1. CsLiAg2Br4 (space group I222): r2SCAN average electron effective mass 0.50 m_0